Simulation summary

Si0.91O0.09 glass (2.122 g/cc)
functional: r2SCAN+rVV10
remark: a learned potential made the glass; this method failed its lab check; its conductivities tend to be low
Allen-Feldman thermal conductivity at 300 K: 0.677 W/(m K)
thermal diffusivity at 300 K: 0.432 mm²/s

amorphous Ga23Ge10Se54S13
functional: r2SCAN+rVV10
remark: a learned potential made the glass; this method failed its lab check; its conductivities tend to be low
Allen-Feldman thermal conductivity at 300 K: 0.180 W/(m K)
thermal diffusivity at 300 K: 0.128 mm²/s

aluminum hafnium oxynitride glass (Al0.54Hf0.46O1.034N0.464)
functional: r2SCAN+rVV10
remark: a learned potential made the glass; this method failed its lab check; its conductivities tend to be low
Allen-Feldman thermal conductivity at 300 K: 0.827 W/(m K)
thermal diffusivity at 300 K: 0.342 mm²/s

silicon aluminum oxynitride glass (Si0.82Al0.18O1.319N0.394)
functional: r2SCAN+rVV10
remark: a learned potential made the glass; this method failed its lab check; its conductivities tend to be low
Allen-Feldman thermal conductivity at 300 K: 1.01 W/(m K)
thermal diffusivity at 300 K: 0.543 mm²/s

Te0.73As0.1Ge0.09In0.08 glass
functional: r2SCAN+rVV10
remark: a learned potential made the glass; this method failed its lab check; its conductivities tend to be low
Allen-Feldman thermal conductivity at 300 K: 0.129 W/(m K)
thermal diffusivity at 300 K: 0.112 mm²/s

indium tin oxide glass (Sn/(In+Sn) = 0.28)
functional: r2SCAN+rVV10
remark: a learned potential made the glass; this method failed its lab check; its conductivities tend to be low
Allen-Feldman thermal conductivity at 300 K: 0.814 W/(m K)
thermal diffusivity at 300 K: 0.329 mm²/s

amorphous Ge8In5Se87
functional: r2SCAN+rVV10
remark: a learned potential made the glass; this method failed its lab check; its conductivities tend to be low
Allen-Feldman thermal conductivity at 300 K: 0.135 W/(m K)
thermal diffusivity at 300 K: 0.105 mm²/s

amorphous Hf48Y20Al17La15 oxynitride with 50% N
functional: r2SCAN+rVV10
remark: a learned potential made the glass; this method failed its lab check; its conductivities tend to be low
Allen-Feldman thermal conductivity at 300 K: 0.723 W/(m K)
thermal diffusivity at 300 K: 0.324 mm²/s

amorphous C70Si19H11 at 2.460 g/cm³
functional: r2SCAN+rVV10
remark: a learned potential made the glass; this method failed its lab check; its conductivities tend to be low
Allen-Feldman thermal conductivity at 300 K: 1.17 W/(m K)
thermal diffusivity at 300 K: 0.610 mm²/s

amorphous La92Hf8 oxynitride with 8% N
functional: r2SCAN+rVV10
remark: a learned potential made the glass; this method failed its lab check; its conductivities tend to be low
Allen-Feldman thermal conductivity at 300 K: 0.724 W/(m K)
thermal diffusivity at 300 K: 0.352 mm²/s

Si0.71P0.15Al0.14Ox glass
functional: r2SCAN+rVV10
remark: a learned potential made the glass; the cells have voids; this method failed its lab check; its conductivities tend to be low
Allen-Feldman thermal conductivity at 300 K: 0.920 W/(m K)
thermal diffusivity at 300 K: 0.535 mm²/s

Si0.78H0.12O0.1 glass (2.380 g/cc)
functional: r2SCAN+rVV10
remark: a learned potential made the glass; this method failed its lab check; its conductivities tend to be low
Allen-Feldman thermal conductivity at 300 K: 0.645 W/(m K)
thermal diffusivity at 300 K: 0.356 mm²/s

S0.49Ge0.3Sb0.21 glass
functional: r2SCAN+rVV10
remark: a learned potential made the glass; this method failed its lab check; its conductivities tend to be low
Allen-Feldman thermal conductivity at 300 K: 0.193 W/(m K)
thermal diffusivity at 300 K: 0.134 mm²/s

Al0.6Mg0.34Zr0.06Ox glass
functional: r2SCAN+rVV10
remark: a learned potential made the glass; this method failed its lab check; its conductivities tend to be low
Allen-Feldman thermal conductivity at 300 K: 1.43 W/(m K)
thermal diffusivity at 300 K: 0.569 mm²/s

amorphous C58H42 at 1.477 g/cm³
functional: r2SCAN+rVV10
remark: a learned potential made the glass; this method failed its lab check; its conductivities tend to be low
Allen-Feldman thermal conductivity at 300 K: 0.668 W/(m K)
thermal diffusivity at 300 K: 0.415 mm²/s

Al0.56Zr0.39Ta0.05Ox glass
functional: r2SCAN+rVV10
remark: a learned potential made the glass; this method failed its lab check; its conductivities tend to be low
Allen-Feldman thermal conductivity at 300 K: 1.10 W/(m K)
thermal diffusivity at 300 K: 0.440 mm²/s

Ta0.68Al0.16Zr0.16Ox glass
functional: r2SCAN+rVV10
remark: a learned potential made the glass; this method failed its lab check; its conductivities tend to be low
Allen-Feldman thermal conductivity at 300 K: 0.758 W/(m K)
thermal diffusivity at 300 K: 0.327 mm²/s

gallium indium zinc oxide glass (In/(Ga+In+Zn) = 0.32, Zn/(Ga+In+Zn) = 0.27)
functional: r2SCAN+rVV10
remark: a learned potential made the glass; this method failed its lab check; its conductivities tend to be low
Allen-Feldman thermal conductivity at 300 K: 0.753 W/(m K)
thermal diffusivity at 300 K: 0.298 mm²/s

SiBCH glass (atomic ratio Si:B:C:H = 41:23:25:11, 2.275 g/cc)
functional: r2SCAN+rVV10
remark: a learned potential made the glass; this method failed its lab check; its conductivities tend to be low
Allen-Feldman thermal conductivity at 300 K: 0.836 W/(m K)
thermal diffusivity at 300 K: 0.427 mm²/s

Al0.59Hf0.41Ox glass
functional: r2SCAN+rVV10
remark: a learned potential made the glass; this method failed its lab check; its conductivities tend to be low
Allen-Feldman thermal conductivity at 300 K: 0.964 W/(m K)
thermal diffusivity at 300 K: 0.379 mm²/s

amorphous In80Zn20 oxide
functional: r2SCAN+rVV10
remark: a learned potential made the glass; this method failed its lab check; its conductivities tend to be low
Allen-Feldman thermal conductivity at 300 K: 0.817 W/(m K)
thermal diffusivity at 300 K: 0.322 mm²/s

amorphous Al80Mg15Si5 oxide
functional: r2SCAN+rVV10
remark: a learned potential made the glass; this method failed its lab check; its conductivities tend to be low
Allen-Feldman thermal conductivity at 300 K: 1.48 W/(m K)
thermal diffusivity at 300 K: 0.605 mm²/s

Ti0.38Zr0.33Nb0.29Ox glass
functional: r2SCAN+rVV10
remark: a learned potential made the glass; this method failed its lab check; its conductivities tend to be low
Allen-Feldman thermal conductivity at 300 K: 1.02 W/(m K)
thermal diffusivity at 300 K: 0.410 mm²/s

amorphous Si93Ba7 oxynitride with 77% N
functional: r2SCAN+rVV10
remark: a learned potential made the glass; this method failed its lab check; its conductivities tend to be low
Allen-Feldman thermal conductivity at 300 K: 1.12 W/(m K)
thermal diffusivity at 300 K: 0.576 mm²/s